Computed values

Ge(111), with one H on each top Ge atom, etch step (*Ge)Ge(OH)3 + HF(g) → *GeH + GeF(OH)3(g) (HF breaking the last Ge-Ge back bond; once the site has reacted with 2 H2O), 1.25 nm² cell; transition-state theory on r²SCAN+rVV10 (remark: this method missed its lab check on barriers); log10(r/s⁻¹) for barrier crossing per vacant site from the gas at 1 Torr and 25 °C -18.4; log10(r/s⁻¹) for barrier crossing per vacant site from the gas at 1 Torr and 250 °C -9.5; log10(r/s⁻¹) for barrier crossing per vacant site from the gas at 1 Torr and 600 °C -4.6; log₁₀[k(25 °C)/s⁻¹] for reaction from the adsorbed complex -17.0; log₁₀[k(250 °C)/s⁻¹] for reaction from the adsorbed complex -4.4; log₁₀[k(600 °C)/s⁻¹] for reaction from the adsorbed complex 2.4
(101) face of α-cristobalite (SiO₂) bearing 4.9 single silanols (≡Si–OH) per square nanometre, reaction O-InEt2* + NH3 → O-InEt(NH2)* + C2H6 (co-reactant's ligand exchange; following O-H* + InEt3 → O-InEt2* + C2H6; the grafted In is bonded to one O and one OH of the surface), in-plane supercell area of 1.63 nm²; transition-state theory on rev-vdW-DF2//r²SCAN+rVV10 (remark: r2SCAN+rVV10 missed its lab check on barriers; a lower path may exist); log10(r/s⁻¹) per free site from the gas at 1 Torr and 100 °C -2.3; log10(r/s⁻¹) per free site from the gas at 1 Torr and 200 °C -1.3; log10(r/s⁻¹) per free site from the gas at 1 Torr and 300 °C -0.5; log10(r/s⁻¹) per free site from the gas at 1 Torr and 400 °C 0.0; log10(k_f/s⁻¹) at 100 °C starting from the adsorbed pre-reaction complex -0.7; log10(k_f/s⁻¹) at 200 °C starting from the adsorbed pre-reaction complex 2.2